Computed values

| crystal | case | method | Si-I distance in the transition state (breaking bond) [Å] | magnitude of the transition state's imaginary frequency (rigid slab) [cm-1] | net Bader charge on the adsorbate in the transition state [e] | zero-point correction to the forward barrier [eV] |
|---|---|---|---|---|---|---|
| the reaction SiH2I2* → SiH2I* + I* on Ru/Si-terminated CsCl-type RuSi(110) precovered with 14.4 Si per nm² | 0.97 nm² cell | rev-vdW-DF2 | 2.65 | 124 | -0.21 | -0.03 |